crystal & system & method & remark & result \\
\hline
ZnO (P63mc) with Br on 6.25% of the O sites (2.6×10²¹ cm⁻³) & periodic array of neutral dopants, at the undoped r2SCAN lattice, no spin-orbit coupling & LAK on r²SCAN geometries & not checked against measurements; the Fermi level is uncertain & Fermi level above the conduction band edge 1.661 eV \\
Zr-doped In2O3 (Ia-3, 9.5×10²⁰ cm⁻³, 3.12% of In sites substituted) & neutral impurity under periodic boundary conditions, site surrounded by 6 O, site-symmetry group 2, cell held at the undoped r2SCAN lattice, without spin-orbit coupling & HSE06 on r²SCAN geometries & not checked against measurements; another form is close in energy, and other methods may prefer it & Fermi level above the conduction band edge 1.183 eV \\
In-doped ZnO (P63mc, 2.08% of Zn sites substituted, 8.8×10²⁰ cm⁻³) & periodically repeated neutral dopants, lattice constants fixed at the undoped r2SCAN values, no SOC & LAK on r²SCAN geometries & not checked against measurements & Fermi level above the conduction band edge 1.001 eV \\
Sb-substituted 3C-SiC (F-43m, 1.56% of the Si sublattice, dopant concentration 7.6×10²⁰ cm⁻³) & periodically repeated neutral dopants, lattice constants fixed at the undoped r2SCAN values, no SOC & LAK on r²SCAN geometries & not checked against measurements & Fermi level above the conduction band edge 0.407 eV \\
beta-Ga2O3 (C2/m) containing 3.2×10²¹ niobium atoms per cubic centimeter in place of 8.33% of its gallium atoms & dopants: neutral and periodic, site neighbors: 6 O, lattice: undoped r2SCAN, site symmetry: m, SOC: off & LAK on r²SCAN geometries & not checked against measurements; dopant states pin the Fermi level, so the carrier count is an estimate & Fermi level above the conduction band edge 0.472 eV \\
germanium (space group Fd-3m) substitutionally doped with tellurium to 8.1×10²⁰ atoms/cm³ (1.85 atomic percent) & periodic dopants in charge state q = 0, undoped lattice parameters from r2SCAN, w/o SOC, CB edge taken as E_c(L) & LAK on r²SCAN geometries & not checked against measurements & Fermi level above the conduction band edge (undoped host with as many electrons in rigid bands) 0.518 eV; density of states at the Fermi level (undoped host with as many electrons in rigid bands) 8.5e+21 per eV per cm³ \\
Si (Fd-3m) with Sb on 1.85% of the Si sites (9.2×10²⁰ cm⁻³) & periodic array of neutral dopants, at the undoped r2SCAN lattice, no spin-orbit coupling & LAK on r²SCAN geometries & not checked against measurements & Fermi level above the conduction band edge 0.254 eV \\
heavily selenium-doped GaAs (F-43m, 1.4×10²¹ dopant atoms/cm³ on 6.25% of the arsenic sites) & periodically repeated neutral dopants, lattice constants fixed at the undoped r2SCAN values, no SOC & r2SCAN & not checked against measurements & Fermi level above the conduction band edge (undoped host with as many electrons in rigid bands) 0.879 eV; density of states at the Fermi level (undoped host with as many electrons in rigid bands) 7.6e+21 per eV per cm³ \\
S-doped InP (F-43m, 6.1×10²⁰ cm⁻³, 3.12% of P sites substituted) & periodically repeated neutral impurity, at the pure host's r2SCAN+rVV10 lattice constants, SOC not included & TASK on r²SCAN geometries & not checked against measurements & Fermi level above the conduction band edge (undoped host with as many electrons in rigid bands) 0.734 eV; density of states at the Fermi level (undoped host with as many electrons in rigid bands) 4e+21 per eV per cm³ \\
heavily sulfur-doped GaAs (F-43m, 1.4×10²¹ dopant atoms/cm³ on 6.25% of the arsenic sites) & periodically repeated neutral dopants, lattice constants fixed at the undoped r2SCAN values, no SOC & r2SCAN & not checked against measurements; the Fermi level is uncertain; the sampled k-points may miss some valleys & Fermi level above the conduction band edge 0.958 eV \\
4H-SiC (P63mc) with As on 6.25% of the Si sites (3.0×10²¹ cm⁻³) & periodic array of neutral dopants, site beside 4 C (quasi-cubic), at the undoped r2SCAN lattice, site symmetry 3m, no spin-orbit coupling & HSE06 on r²SCAN geometries & not checked against measurements; another form is close in energy, and other methods may prefer it & Fermi level above the conduction band edge (undoped host with as many electrons in jellium) 0.561 eV \\
InGaZnO4 (R3m) containing 3.1×10²¹ cm⁻³ of Y_Zn defects (25% of Zn sites) & crystalline, Ga and Zn in distinct layers, ordered neutral dopants, lattice constants fixed at pristine r2SCAN values, SOC neglected & LAK on r²SCAN geometries & not checked against measurements & Fermi level above the conduction band edge (undoped host with as many electrons in rigid bands) 1.952 eV; density of states at the Fermi level (undoped host with as many electrons in rigid bands) 3.4e+21 per eV per cm³ \\
In2O3 (Ia-3) with Sn on 1.56% of the In sites (4.8×10²⁰ cm⁻³) & periodic array of neutral dopants, site beside 6 O, at the undoped r2SCAN lattice, site symmetry -3, no spin-orbit coupling & r2SCAN & not checked against measurements; another form is close in energy, and other methods may prefer it & Fermi level above the conduction band edge 0.844 eV \\
ZnO (P63mc) with La on 6.25% of the Zn sites (2.6×10²¹ cm⁻³) & periodic array of neutral dopants, at the undoped r2SCAN lattice, no spin-orbit coupling & HSE06 on r²SCAN geometries & not checked against measurements & Fermi level above the conduction band edge (undoped host with as many electrons in rigid bands) 1.760 eV; density of states at the Fermi level (undoped host with as many electrons in rigid bands) 3.1e+21 per eV per cm³ \\
Ge (Fd-3m) with As on 0.781% of the Ge sites (3.4×10²⁰ cm⁻³) & periodic array of neutral dopants, at the undoped r2SCAN lattice, no spin-orbit coupling, conduction band edge taken at L & LAK on r²SCAN geometries & not checked against measurements; the sampled k-points may miss some valleys & Fermi level above the conduction band edge (undoped host with as many electrons in jellium) 0.271 eV \\
beta-Ga2O3 (C2/m) containing 1.6×10²¹ bromine atoms per cubic centimeter in place of 2.78% of its oxygen atoms & periodic array of neutral dopants, site beside 3 Ga (1 of them tetrahedral), at the undoped r2SCAN lattice, no spin-orbit coupling & LAK on r²SCAN geometries & not checked against measurements; forms that distort the whole host were lower & Fermi level above the conduction band edge (undoped host with as many electrons in jellium) 1.343 eV \\